First-principles data

| Formula | Method | Remark | Rate per path of exchange with a surface atom (25 °C) [s⁻¹] | Rate per path of exchange with a surface atom (100 °C) [s⁻¹] | Rate per path of exchange with a surface atom (250 °C) [s⁻¹] | Rate per path of exchange with a surface atom (400 °C) [s⁻¹] |
|---|---|---|---|---|---|---|
| single adatom of Ru on Cu(111) with one quarter of its top-layer sites taken by Sb | transition-state theory on r2SCAN+rVV10 | not checked against measurements; the adatom is metastable, as it's lower once it enters or rearranges the surface; the added element's arrangement is assumed; the prefactor is assumed, and may be tenfold off | 0.020 | 13 | 23000 | 1.4e+06 |